Calculated properties

* regular C-C bond with added 2 F near the interface of SiO2 on the polar faces of 4H-SiC (model 4), 1.1 Å deep in 4H-SiC, interface 1, Si-face (0001) 4H-SiC/SiO₂: TASK (remark: one site in one model; shallow levels aren't counted; the passivant doesn't stay bonded at the defect; the defect moves or rebonds away from this site) stable charge state at the VBM of 4H-SiC 1 e, stable defect charge in the n-type limit (E_F = E_CBM) of 4H-SiC -2 e